Calculations on tetragonal Al₃NiCoRu (P4mm) with r2SCAN meta-GGA yield a cell volume per atom of 12.2 Å^3/atom.
With GAM, we obtain for trigonal Be₇MgS₅Se₃ (P3m1) a cell volume per atom of 17.0 Å^3/atom.
Calculations on orthorhombic ZnBeMgTe₃ (Imm2) with DFT (PBEsol) yield a cell volume per atom of 27.5 Å^3/atom.
Calculations on tetragonal ordered Hg₀.₅Zn₀.₅Te (P-4m2) with DFT (PBEsol) yield a cell volume per atom of 31.1 Å^3/atom.